HSE06 predicts that K2NpPuO6 (Fm-3m) has a theoretical E$_g$^dir of 3.01 eV.
HSE06 gives PuSeF (P21/m) a theoretical E$_g$^dir of 1.93 eV.
HSE06 gives Na3PtIn3O8 (R-3m) a theoretical E$_g$^dir of 3.53 eV, a theoretical SOC-corrected band gap of 3.34 eV and a theoretical minimum direct band gap with spin-orbit coupling of 3.34 eV.
HSE06 predicts that Cu$_2$CaSrSb$_2$ (P$\bar{3}$m1) has a theoretical E$_g$^dir of 1.05 eV, a theoretical SOC-corrected band gap of 0.14 eV and a theoretical minimum direct band gap with spin-orbit coupling of 0.87 eV.
HSE06 gives InK$_2$RbBr$_4$ (P2/m) a theoretical E$_g$^dir of 3.99 eV and a theoretical SOC-corrected band gap of 3.91 eV.
HSE06 predicts that ThAlTlS$_4$ (P2$_1$/m) has a theoretical E$_g$^dir of 3.40 eV, a theoretical SOC-corrected band gap of 3.05 eV and a theoretical minimum direct band gap with spin-orbit coupling of 3.31 eV.
HSE06 gives GaZnNa$_2$F$_8$ (Cmmm) a theoretical E$_g$^dir of 1.72 eV.
HSE06 gives Tc$_2$Y$_5$O$_{12}$ (C2/m) a theoretical E$_g$^dir of 1.32 eV.